Simulation summary

| compound | symmetry | system | theory | remark | result |
|---|---|---|---|---|---|
| amorphous In-Zn-O with In:Zn = 1:3 | - | O atom (bonded to 4 Zn; 3.83 Å from the defect) at interstitial H (charge -1; as a hydroxyl; nearest metals Zn at 2.2 Å, Zn at 2.3 Å, Zn at 2.4 Å, Zn at 2.6 Å and In at 2.8 Å) | LAK on r2SCAN geometries | such values missed their lab check; a learned potential made the glass; it may ionize in a larger cell; metals trap two of the electrons, and in HSE06 such forms are almost never as stable as charge +1 | electric quadrupole coupling constant C_Q of the O-17 nucleus 1.64 MHz |
| an extra Sr atom in organosilicate glass (SiCOH) with CH2 as a quarter of its bridges | - | mean over cells' lowest sites | r2SCAN+rVV10 on r2SCAN geometries | not checked against measurements; the glass is a bond-switching model | (2+/0) charge transition level above the VBM 3.30 eV |
| (-111)-oriented monoclinic ZrO2 after surface hydroxylation (4.5 × 10¹⁴ OH/cm² in bridging sites) | - | C atom (in C4H10O3P; bonded to 3 H and C) of reacted BuPO3H2 (split into C4H10O3P (on Zr) and H (on O)), at a coverage of 0.75/nm² | PBEsol ΔSCF on r2SCAN+rVV10 geometries | not checked against measurements; other products may be lower | core-level C 1s binding-energy shift (relative to C bonded to 3 H and C in gaseous BuPO3H2) -0.96 eV |
| a-Al2O3 slab with 7.2 surface OH per nm² | - | reaction [CHO2]* + MoCl5 → Cl* + [CHO2]MoCl4* at a full inhibitor layer of HCOOH (bound by HCOOH + OH* → CHO2* + H2O; 4.5 per nm²), less one molecule per cell,, 1.11 nm² periodic slab model | optB88-vdW//r2SCAN+rVV10 | not checked against measurements; one patch of a glass that a learned potential made; the slab has a lower form | transition-state energy relative to the separated reactants -0.12 eV; activation energy Ea referenced to the adsorbed state 1.45 eV |
| low-density amorphous InGaZnO4 (5.53 g/cm³) | - | In atom (bonded to 5 O at 2.04 to 2.28 Å), melt-quench model no. 8, without defects | HSE06 on r2SCAN geometries | such values missed their lab check, which had only other elements; a learned potential made the glass | ¹¹⁵In NQCC (C_Q) 326 MHz |
| a-InGaZnO (In:Ga:Zn = 4:2:3) | - | O atom (bonded to 3 In; 2.94 Å from the defect) at an O vacancy holding one H (charge -1; as H on metal; the missing O was bonded to 1 In, 1 Ga and 2 Zn; nearest metals In at 1.4 Å, In at 2.1 Å, In at 2.1 Å, Zn at 3.0 Å and Ga at 3.4 Å) | HSE06 on r2SCAN geometries | such values missed their lab check; a learned potential made the glass; metals trap two of the electrons, and in HSE06 such forms are almost never as stable as charge +1 | electric quadrupole coupling constant C_Q of the O-17 nucleus 4.80 MHz |
| Si(110) covered by a monolayer of hydrogen (one atom bound to each uppermost Si) | - | reaction Si-H* + BCl3 → Si-Cl* + BHCl2, at a gas pressure of 10 Pa, in a 1.25 nm² simulation cell | transition-state theory on rev-vdW-DF2//r2SCAN+rVV10 | this method missed its lab check on sticking probabilities | Arrhenius Ea of the reaction from the adsorbed state at 250 °C 0.92 eV; log10 of the rate constant from the adsorbed state in s⁻¹ at 250 °C 2.6; common logarithm of the rate coefficient for the reverse process (per second) at 250 °C 1.1; log10 of the reaction probability per impingement at T = 250 °C -11.1 |
| GaAs (F-43m) with Si on 6.25% of the As sites (1.4×10²¹ cm⁻³) | - | periodic array of neutral dopants, at the undoped r2SCAN lattice, no spin-orbit coupling | DFT (r2SCAN) | not checked against measurements | doping-induced valence band edge shift (aligned at the host cores) 0.172 eV; unfolded weight at the valence band edge Ev 95 %; fraction of the valence band edge state on silicon 5.9 %; conduction-band shift ΔEc relative to the undoped crystal, aligned at the host cores 0.193 eV; spectral weight retained by the conduction band edge 96 %; proportion of the CBM wavefunction residing on Si 2.0 % |
| zinc-blende Si0.5Ge0.5 | - | nearest-neighbor Vac_Ge–F_i pair, an ordered alloy, charge -2, spin 1/2, about Cs symmetry, nucleus: Si with 4 Ge at 2.40 to 2.42 Å, 6.27 Å from the atom with the most spin, mean of 2 alike | PBEsol on HSE06 geometries | the isotropic part lacks core polarization | isotropic part of the ²⁹Si hyperfine tensor -12.1 MHz; b(²⁹Si) (A∥ = a + 2b) -1.75 MHz |
| aqueous oxidation of the Si-Si bond of SiH(OSiH3)(SiH3)-SiH3 (a cluster model of silicon's native oxide) by H2O2 | - | extra explicit H2O: 3, etchant: 1 mol/L, reaction type: multistep oxidation | ωB97M-V/SMD//B3LYP-D4 | this method missed its lab check | Gibbs free energy barrier at 25 °C (largest rise from the reactants or any preceding minimum) 93.6 kJ/mol; base-10 logarithm of the per-bond Eyring rate in s⁻¹ at 25 °C and an etchant concentration of 1 mol L⁻¹ -3.6; log_10 of the second-order transition-state theory rate constant per bond in M⁻¹ s⁻¹ (25 °C, dilute limit) -3.6 |
| bare Mo(110) | - | hexamethyldisilazane adsorbed, 1.12 nm² cell | r2SCAN+rVV10 | - | adsorption-induced dipole moment per cell, positive if its positive end points away from the surface 0.85 e Å; ΔΦ -1.41 eV; zero-point energy correction to the adsorption energy -0.03 eV; harmonic adsorption entropy at 250 °C and 1 bar -220 J/(mol K) |
| HF attack on a Si(GeH3)2(OH)-GeH3 cluster representing SiGe with Si–Ge bond rupture in aqueous medium | - | 3 extra explicit H2O, [etchant] = 1 M, associative pathway | LC-ωPBE-D3(BJ)/SMD//B3LYP-D4 | this method missed its lab check | G_rel of the reactant complex (RC) at 25 °C, with the infinitely separated reactants set to zero 19.2 kJ/mol; Gibbs free energy of the first intermediate (adduct) relative to the separated reactants at 25 °C 64.9 kJ/mol; Gibbs energy at 25 °C of the second transition state, where the silicon–germanium bond breaks, referenced to infinitely separated reactants 92.7 kJ/mol; G_rel of intermediate 2 after bond scission and attachment of a new group to the center (25 °C, reference: separated reactants) 85.2 kJ/mol; relative Gibbs energy of the post-reaction complex (25 °C, separated reactants as zero) -64.3 kJ/mol |
| RhSi | Pnma | (102)-oriented surface, outer planes as cut: Si/Rh/Si/Rh at depths of 0.0/0.1/0.4/0.9 Å, axes: 5.6 × 3.1 × 6.4 Å | r2SCAN+rVV10//rev-vdW-DF2 | not checked against measurements | surface energy σ 3.01 J/m^2 |
| GaN:Ge (P6₃mc) with [Ge] = 6.1×10²⁰ cm⁻³ (1.39% of N sites) | - | neutral dopants in a periodic supercell, undoped r2SCAN lattice parameters, without SOC | DFT (r2SCAN) | not checked against measurements | band velocity relative to the undoped band's (corrected for the array's band folding, valence band, at the level that one hole per dopant would reach) 0.97; spectral weight remaining in the unfolded VB where the Fermi level would lie for one hole per dopant 68 %; share of the band on Ge (valence band, at the level that one hole per dopant would reach) 0.2 %; share of the band on the replaced atom before doping (valence band, at the level that one hole per dopant would reach) 1.1 % |
| α-cristobalite SiO2(101) slab with single (Q3) silanols at a coverage of 4.9 nm⁻² | - | Ti atom (in C12H33N4Ti; bonded to 4 N, and to O of the surface) of reacted Ti(NEtMe)4 (turned into C12H33N4Ti (with H from the slab, on O)), at a coverage of 0.61/nm² | HSE06 ΔSCF on r2SCAN+rVV10 geometries | its lab check passed, but had no case like this; its calibration, in a metal, may not carry over; other products may be lower; less sure for a transition metal in a compound | Ti 2p3/2 core ionization energy (relative to the vacuum level of the surface with no adsorbate, calibrated using one experimental peak) 461.48 eV |
| two-dimensional GeS monolayer with the SnS-type lattice | - | at +2% strain along the armchair axis with the other axis held, in a form with the cell's two metals shifted opposite ways, on the polar form's lattice | DFT (r2SCAN) | not checked against measurements | total energy with respect to the polar structure 251.39 meV per 4-atom cell |